Calculated properties

1. clean (100) surface of TiN, reaction [CH3O3S]* + Ru(tmm)(CO)3 → [CH3O3S]Ru(tmm)(CO)2* + CO (Ru(tmm)(CO)3 = tricarbonyl(trimethylenemethane)ruthenium) at a full inhibitor layer of methanesulfonic acid (bound by MeSO3H → CH3SO3* + ½ H2; 5.6 per nm²), cell footprint 1.78 nm²: r2SCAN+rVV10 atoms-in-molecules (AIM) charge of the reacting O atom at the transition state -1.39 e, atoms-in-molecules (AIM) charge of the reacting Ru atom at the transition state 0.84 e, atoms-in-molecules (AIM) charge of the reacting C atom at the transition state 1.18 e
2. methylated amorphous SiO2 (a model of SiOCH), with 2.8 Si-CH3 and 1.4 OH per nm², carrying the product of O-H* + Mo(cht)(CO)3 → O-Mo(CO)3(cht·H)*, reaction Mo(CO)3(cht·H)* + H2 → MoH(CO)3(cht·H)* + H* (with that H on an atom that held the fragment), 1.45 nm² cell: r2SCAN+rVV10 (remark: one patch of a glass that a learned potential made; the precursor's own reaction is doubtful; the slab may have a lower form) atoms-in-molecules (AIM) charge of the reacting O atom at the transition state -1.48 e, atoms-in-molecules (AIM) charge of the reacting Mo atom at the transition state 1.50 e